Calculated properties

compound & symmetry & case & functional & result & observed \\
\hline
cavoite (CaV3O7) & - & - & r2SCAN+U & calculated minimum direct band gap 2.34 eV & - \\
Sc2Ge2TeF13 & No. 14 & - & DFT-HSE06 & calculated minimum direct band gap 2.06 eV; calculated band gap in the presence of spin-orbit coupling 1.71 eV & - \\
Sc3In2N5 & Cmmm & - & DFT-r2SCAN & calculated minimum direct band gap 1.40 eV & - \\
RuWO5 & No. 52 & - & r2SCAN+rVV10 & calculated minimum direct band gap 0.24 eV & - \\
Ga2IrO6 & No. 150 & - & DFT-HSE06 & calculated minimum direct band gap 1.74 eV & - \\
Mg3ZrO5 & No. 51 & - & DFT-r2SCAN & calculated minimum direct band gap 3.68 eV & - \\
LiMnBi & P4/nmm & - & DFT-r2SCAN & calculated minimum direct band gap 0.98 eV & - \\
Cs2TlMnBr3Cl3 & No. 139 & - & DFT-HSE06 & calculated minimum direct band gap 1.58 eV; ρ_calc 4.23 g cm⁻³; ΔE vs. competing phases 55 meV atom⁻¹ & - \\
VS & No. 194 & - & DFT-r2SCAN & calculated minimum direct band gap 1.28 eV & - \\
Cu3Co4O7 & R3m & - & DFT-r2SCAN & calculated minimum direct band gap 0.87 eV & - \\
CaRu2Se5 & No. 31 & no spin & DFT-r2SCAN & calculated minimum direct band gap 0.74 eV & - \\
CrTi2O7 & No. 2 & - & r2SCAN+rVV10 & calculated minimum direct band gap 2.42 eV & - \\
LiInSe2 & No. 26 & - & DFT-HSE06 & calculated minimum direct band gap 2.30 eV & LiInSe2 (Pna21): band gap 2.85 eV \\
NiGaSbS4 & No. 26 & - & r2SCAN+rVV10 & calculated minimum direct band gap 0.49 eV & - \\
MnMo2O7 & No. 15 & - & DFT-HSE06 & calculated minimum direct band gap 3.05 eV; calculated band gap in the presence of spin-orbit coupling 3.04 eV & - \\
Sc2InN3 & I4/mmm & - & DFT-r2SCAN & calculated minimum direct band gap 0.96 eV & - \\
SrY3HfN5 & C2/c & - & DFT-r2SCAN & calculated minimum direct band gap 0.87 eV & - \\
Bi2PdHfSe6 & C2/m & - & r2SCAN+rVV10 & calculated minimum direct band gap 0.39 eV & - \\
Rb7TlGe7SiTe12 & No. 146 & - & DFT-HSE06 & calculated minimum direct band gap 1.86 eV; calculated band gap in the presence of spin-orbit coupling 1.61 eV & - \\
Ga2SbAs3 & No. 144 & - & r2SCAN+rVV10 & calculated minimum direct band gap 0.68 eV & - \\
SrCoN & No. 139 & - & DFT-HSE06 & calculated minimum direct band gap 0.73 eV & - \\
Mn2VO5 & No. 15 & - & DFT-HSE06 & calculated minimum direct band gap 2.72 eV; ρ_calc 4.10 g cm⁻³; ΔE vs. competing phases 29 meV atom⁻¹ & - \\
Ag3InGeO5 & No. 8 & - & DFT-r2SCAN & calculated minimum direct band gap 0.64 eV & - \\
Ni2InGaO5 & No. 2 & - & r2SCAN+U & calculated minimum direct band gap 2.04 eV & - \\